First-principles data

| Crystal | Space group | Case | Method | Remark | Result |
|---|---|---|---|---|---|
| 4H-silicon carbide | - | B_i, 4H polytype, +1 charge state, defect concentration 1×10²⁰ cm⁻³, free-carrier scattering neglected | HSE06 (partly with r2SCAN force constants) + T-matrix and Boltzmann transport | the same calculation in r2SCAN missed its lab check on dopants that give free carriers; the defect's scattering is probably a little low; from a small supercell, whose images affect the defect strongly | average inverse phonon lifetime due to defects at 2 THz 0.072 ns⁻¹; average inverse phonon lifetime due to defects at 3 THz 0.45 ns⁻¹; average inverse phonon lifetime due to defects at 4 THz 2.0 ns⁻¹; average inverse phonon lifetime due to defects at 6 THz 57 ns⁻¹; average inverse phonon lifetime due to defects at 8 THz 99 ns⁻¹; average inverse phonon lifetime due to defects at 12 THz 100 ns⁻¹ |
| beta-gallium oxide | - | B_Ga, Ga(tet) site, q = 0, off-center B, N_def = 1e20 cm⁻³ | HSE06 (partly with r2SCAN force constants) + T-matrix and Boltzmann transport | the same calculation in r2SCAN missed its lab check | average inverse phonon lifetime due to defects at 1.5 THz 1.8 ns⁻¹; average inverse phonon lifetime due to defects at 2 THz 5.7 ns⁻¹; average inverse phonon lifetime due to defects at 3 THz 22 ns⁻¹; average inverse phonon lifetime due to defects at 4 THz 62 ns⁻¹; average inverse phonon lifetime due to defects at 6 THz 86 ns⁻¹ |
| alpha-Al2O3 | R-3c | As on O's site, charge -1, no free-carrier scattering, 1e20 defects/cm³ | r2SCAN + T-matrix and Boltzmann transport | this method missed its lab check on dopants that give free carriers; the defect's scattering is probably a little low | average inverse phonon lifetime due to defects at 2 THz 3.5 ns⁻¹; average inverse phonon lifetime due to defects at 3 THz 55 ns⁻¹; average inverse phonon lifetime due to defects at 4 THz 150 ns⁻¹; average inverse phonon lifetime due to defects at 6 THz 330 ns⁻¹; average inverse phonon lifetime due to defects at 8 THz 230 ns⁻¹; average inverse phonon lifetime due to defects at 12 THz 250 ns⁻¹ |